| Compound | Space group | Case | Theory | Remark | Formation energy with Fermi level in mid gap [eV] |
|---|---|---|---|---|---|
| TlBiTe$_{2}$ | R$\bar{3}$m, no. 166 | vacant Tl site, defect formation energy minimized over growth conditions | r2SCAN+rVV10 with HSE06 band edges | - | 0.01 |
| YVO4 | I41/amd | interstitial V, in the growth that favours it most | r2SCAN with HSE06 band edges | further charges may be stable | -0.61 |
| double perovskite La$_{2}$MgTiO$_{6}$ | - | La-on-Mg antisite, defect formation energy minimized over growth conditions | r2SCAN with HSE06 band edges | further charges may be stable | 1.02 |
| RhSbS$_{3}$ | Pnma, no. 62 | native S interstitial, defect formation energy minimized over growth conditions | r2SCAN with HSE06 band edges | further charges may be stable | 1.78 |